First-principles data

compound, space group, functional, remark, result
GaB3N3P, "R3m, #160", r²SCAN, -, hole mass (harmonic mean over directions) 0.348 m_e
ScBi3Se6, "R3m, #160", r2SCAN+D3(BJ), -, hole mass (harmonic mean over directions) 0.490 m_e
Ba2MgAs2, "Cmc21, #36", AK13, -, hole mass (harmonic mean over directions) 0.680 m_e
LiSr2PO, P4/mmm, SCAN, -, hole mass (harmonic mean over directions) 0.218 m_e
Mg2CdZn2Se5, I-4m2, PBEsol, -, hole mass (harmonic mean over directions) 0.347 m_e; shear modulus (Hill average) 19.14 GPa; Young's modulus (Hill average) 51.41 GPa; elastic constant C11 86.57 GPa; elastic constant C12 29.40 GPa
Ba2MgS2Br2, I4/mmm, WC, -, hole mass (harmonic mean over directions) 0.805 m_e
BaHfAs2O8, "P-3, #147", rMS-RPBEl, -, hole mass (harmonic mean over directions) 2.085 m_e
Sr2CuO2Cl, R-3m, r²SCAN, doubtful, hole mass (harmonic mean over directions) 9.197 m_e
ZnCdCl4, "P2221, #17", optB88-vdW, -, hole mass (harmonic mean over directions) 1.253 m_e
CsBeBr3, "Cmc21, #36", r²SCAN, -, hole mass (harmonic mean over directions) 1.738 m_e; highest zone-centre vibration of the computed cell 544.8 cm⁻¹
BaBi2S4, R-3m, LDA, -, hole mass (harmonic mean over directions) 0.383 m_e
SnZrCl6, "R-3, #148", PBEsol, doubtful: two programs disagree under PBEsol, hole mass (harmonic mean over directions) 1.604 m_e